DFT (PBEsol) predicts that SnBi₁₁Se₉O₁₂ (Amm2) (remark: doubtful) has a largest local spin magnetic moment μ_spin of 0.031 Bohr magnetons.

EAM (force field) gives Au₄Ag₅(1 0 0) surface (I4/mmm) (d_slab = 8.6 Å) a specific surface energy of 1.05 J m⁻².

TM predicts that a neutral At-on-Te antisite in Rb₂TeAt₆ (I4/m) (36-atom simulation cell) has a net spin magnetisation per cell of 1 Bohr magnetons and a largest local spin magnetic moment μ_spin of 0.259 Bohr magnetons.

SCAN+rVV10 predicts that NbW₂Ge₂Si₄ (I4mm) has a calculated band-gap energy of 0.00 eV.

r2SCAN meta-GGA predicts that CrFeSb₄(1 1 0) surface (P2/m) (d_slab = 8.3 Å) has a calculated band-gap energy of 0.00 eV.

r2SCAN meta-GGA predicts that PdCo₇Si₂Ge₂ (Pm) has a length of lattice vector a of 5.068 Å, a length of lattice vector b of 3.788 Å and a c of 7.135 Å.

SevenNet-l3i5 (machine-learned potential) predicts that a substitutional Ga impurity at the Si site in SiP₂O₇ (P2₁/c) (1/4 substitution) has a substitutional energy of 3.48 eV.

r2SCAN meta-GGA predicts that a substitutional Ga impurity at the Co site in L12 VCo₃ (1/24 substitution) has a N(E) within ~0.4 eV of E_F of 0.781 states/eV per atom.